Computed values

BaSrHfTiO6 [F-43m] by DFT-PBEsol → lattice constant a 8.063 Å, density 6.934 g cm⁻³, mean NN distance 2.154 Å
PtPdTe2Se2 [Pm], -1.2% uniaxial strain along [010] by DFT-PBEsol → lattice constant a 4.931 Å, unit-cell parameter b 3.862 Å, c-axis lattice parameter 6.795 Å, density 9.172 g cm⁻³, mean NN distance 2.586 Å, shortest Pd–X distance (X in the first shell) 2.562 Å
Tl2CdSnTe4 [I-42m], +1.5% uniaxial strain along [110], other dimensions held by MS2 → directionally averaged hole effective mass (harmonic mean) 0.469 m0
Be8NbCr3 [P3m1] by DFT-PBE → magnetic moment per atom 0.00 μ_B/atom